{"formula": "slab model of the monoclinic HfO₂ (1̄11) surface (P21/c, free-standing, 6 cation layers)", "case": "bare, doped with 1 Ba for Hf and 1 O vacancy per 44 Å² cell, dopants in the outermost cation layer", "xc": "LDA on r2SCAN+rVV10 geometries", "remark": "the same calculation in r2SCAN+rVV10 missed its lab check", "segregation energy from the film's middle (negative if favorable) [eV per Ba]": -3.135}